First-principles data

Within r2SCAN, a substitutional manganese impurity at the vanadium site (Mn_{V}) (site 1 of 3) in V3RuRh4 (Amm2, no. 38) (1/12 substitution) (remark: doubtful: the cells may be in different spin or electronic states, so their differences needn't come from the stated change) is found to have a substitution energy of 0.07 eV. Within optB88-vdW, a substitutional zinc impurity at the iridium site (ZnIr) in A15 Cr3Ir (1/8 substitution) (remark: doubtful: it includes the strain energy of another functional's geometry) is found to have a substitution energy of 0.92 eV.